Computed values

rev-vdW-DF2 predicts that a sheet of MnBi2S2Te2 in R3m (2 layers) has a magnetic moment per atom of 0.71 μB per atom.

SevenNet-l3i5+D3(BJ) (machine-learned potential) predicts that Bi3SbSeTe5 in Cm, No. 8 has a wavenumber of the lowest-lying optical phonon at the Brillouin zone centre (negative if imaginary) of 25.39 cm⁻¹.

DFT (PBE) predicts that a neutral v(Cd) center in PtPdCd2 in C2/m, No. 12 (simulation box of 36 atoms) has a mean outward NN displacement Δr around the defect of -0.075 angstrom and a displacement d_max of the most displaced host atom of 0.154 angstrom.

MEAM (force field) predicts that w-aluminium nitride(10-10) (8.1 Å thin film) has a specific surface energy of 1.61 J/m².

DFT (PBE) gives ScAlN2(11-20) in R-3m, No. 166 (6.1 Å thin film) a VBM depth below vacuum of 3.86 eV.

revPBE gives a thin (111)-oriented layer of cobalt metal (Co) (thickness ≈ 10 Å) a magnetic moment per atom of 1.68 μB per atom.

DFT (PBEsol) predicts that a neutral v(La) center in a sheet of lanthanum tritelluride (LaTe3) (32-atom supercell, Te-rich conditions) has a defect formation energy of 1.99 eV.

LDA (VWN) predicts that an ultrathin sheet of MoReS4 in Pmma, No. 51 (2-layer slab) has a density of states within about 0.2 eV of the Fermi energy of 0.463 states/eV per atom.